First-principles data

r2SCAN+rVV10 gives 6-atom Re cluster on the Ir(111) surface (lowest flat-lying form) a shortest Re-Re bond length in the cluster of 2.53 Å, a d_min to surface Ir of 2.50 Å, a Q_Bader of the cluster of 1.67 e, a net spin magnetisation of the cluster by Hirshfeld partitioning of 1.2 μB and a cluster–substrate binding energy excluding the relaxation of the detached cluster (positive = bound) of 22.08 eV.

HSE06 gives an In-for-Ga substitution next to a Ca-for-Ga substitution in gallium(III) nitride (charge 0, spin 1/2, about C1 symmetry, nucleus: N with 3 Ga at 1.95 to 1.98 Å and 1 Ca at 2.26 Å, with the most spin) a p-orbital spin population in the atom's PAW sphere of 0.506 electrons.

r2SCAN+rVV10 predicts that the band of the antisymmetric deformation of CH3 bonded to C (2 modes per cell) at the reacting site after the step Hf-O-H* + ZnEt2 → Hf-O-ZnEt* + C2H6 (earlier: HfCl4 binds at O-H and loses Cl as HCl, then H2O replaces the grafted group's Cl with OH, releasing HCl (three times)) on α-cristobalite SiO2(101) with 4.9 single silanols per nm² (1.6 nm² cell) (remark: such values missed their lab check in r2SCAN+rVV10; the product may have lower forms) has an intensity-weighted band center in the harmonic approximation of 1490 1/cm and a harmonic wavenumber ν̃ of the deuterated analogue (D instead of H) of 1073 1/cm.

r2SCAN+rVV10//rev-vdW-DF2 gives the decomposition of surface-bound SiF2N(CH3)2 to surface-bound N(CH3)2 and SiF2 on silicon-terminated Mo5Si3(110) (remark: the same calculation in rev-vdW-DF2 missed its lab check) an energy barrier for the surface reaction from the adsorbed initial state of 0.87 eV.

r2SCAN molecular dynamics predicts that the recoil ejection of HfCl from the surface of chlorinated monoclinic HfO2(-111) with 2.3 terminal Cl per nm² and 6.9 bridging Cl per nm² (kick along the outward normal to the group HfCl as a whole with ligands that it shared with its neighbours, which has 6 Hf-O, 1 Hf-Cl and 1 Cl-Hf bonds to the surface and whose Hf lies 2.88 Å below the highest atom, 1.31 nm² cell at 0 K, one trajectory after a recoil of 15.58 eV, the departing fragment being the kicked atoms with any ligands that hung on them, less any that have broken away) (remark: may be off, as the trajectory didn't conserve energy well) has a maximum decelerating force on the outgoing fragment of 5.10 eV/Å and an upward displacement of the departing fragment at the peak retarding force of 0.81 Å.

r2SCAN predicts that Cu_Al at the Al core of the 30° Shockley partial dislocation in aluminium arsenide (F-43m) (Burgers vector 1/6⟨112⟩, line along ⟨110⟩, glide plane (111), core structure: glide set, with its core atoms paired along the line, one defect per 16.1 Å of line) (remark: this method missed its lab check in Si) has a segregation energy to the dislocation with EF at VBM + 0.69 eV, sign chosen so that positive means attraction of 1.67 eV and a segregation energy to the dislocation with EF at VBM + 1.4 eV, sign chosen so that positive means attraction of 0.48 eV.

HSE06-D3(BJ)//r2SCAN+rVV10 gives the reaction Si3H8(g) → Si2H5* + SiH3* (dissociative adsorption) at two top atoms that face each other across a trough (bare Si and bare Si) on otherwise H-covered Si(110) (1.25 nm² cell) (remark: r2SCAN+rVV10 missed its lab check on barriers) an activation energy with respect to the adsorbed reactant of 0.51 eV, a transition-state energy relative to the separated reactants of -0.11 eV, an Ea,rev of 2.71 eV and an overall activation energy, largest rise from any state to a later one of 0.51 eV.

r2SCAN gives an P atom replacing Si at the coincident-lattice interface between tetragonal MoSi2(110) and the (001) face of TiN (one solute atom per 1.06 nm², matched at 6:12 surface cells, rotated by 1.7°, TiN strained by 2.7% and -3.8%) (remark: not checked against measurements; an idealized interface, with no sites tried inside the TiN) a free-surface segregation energy from a substitutional site in bulk MoSi2 (negative if bound), solute on the MoSi2 fracture surface of -0.39 eV.

rev-vdW-DF2 predicts that Co(CH3N(CH2)CH2CH2N(CH3)CH3) adsorbed on Al/Co-terminated CoAl(110) precovered with 4.4 AlCl per nm² (0.91 nm² cell) has a Bader net charge Q_ads of 0.32 e, an adsorption-induced work function change of -1.72 eV and a maximum harmonic vibrational wavenumber of the adsorbate of 3069 1/cm.

r2SCAN predicts that a P-for-Si substitution next to a N-for-C substitution in 4H-carborundum (P6_3mc) (4H polytype, charge 0, Cs symmetry, local vibrational mode: the 2nd highest of 3, mostly of atoms other than the defect's P and N, in a phonon gap) (remark: its lab check passed, but had no case like this) has a harmonic wavenumber shift on replacing ¹²C with ¹³C at a neighboring site 1.80 Å from the defect P atom of -6.4 1/cm.

r2SCAN gives a free-standing (001) slab, 0.73 nm thick, of hafnium disilicide (Cmcm) (4 atomic layers, 300 K, current along [100]) (remark: not checked against measurements) a ballistic electrical conductance per unit transverse length of 3.90 G₀/nm, a ballistic Landauer conductance per cross-sectional area G/A of 0.415 ×10¹⁵ S/m², a ballistic conductance per area normalized to the bulk value of 1.14 and a fraction of bulk conductivity at the same constant scattering time of 0.821.

r2SCAN predicts that a Nb-for-Al substitution in AlInP2 (P-4m2) has a distance between Nb and its nearest neighbor P in the +1 charge state of 2.44 Å, a displacement of Nb from the lattice site in charge state +1 of 0.01 Å, a distance between Nb and its nearest neighbor P in the 0 charge state of 2.47 Å, a displacement of Nb from the lattice site in charge state 0 of 0.01 Å, a distance between Nb and its nearest neighbor P in the -1 charge state of 2.49 Å and a displacement of Nb from the lattice site in charge state -1 of 0.13 Å.